First-principles data

[r²SCAN] orthorhombic V2SiO5 (Fddd): shear elastic modulus = 72 GPa, tensile modulus = 193 GPa
[r²SCAN] tetragonal ScHfIr2BiTe (I-4): shear elastic modulus = 60 GPa, tensile modulus = 158 GPa
[r²SCAN+rVV10] Rb2KCu3P2 (R-3m): shear elastic modulus = 10 GPa, tensile modulus = 26 GPa
[r²SCAN] CuInSeS (Pmm2): shear elastic modulus = 25 GPa, tensile modulus = 67 GPa